Computed values

CsU2O6 [P-1]
functional: r²SCAN+U
net spin moment: 0.03 Bohr magnetons per atom

Sr6IrSb2 [P-62m]
functional: r²SCAN+rVV10
net spin moment: 0.00 Bohr magnetons per atom

ordered TiPdAuIn0.5Al0.5 [P-4m2]
functional: r²SCAN
net spin moment: 0.07 Bohr magnetons per atom

V2NiRh3 [Cmmm]
functional: r²SCAN
net spin moment: 0.21 Bohr magnetons per atom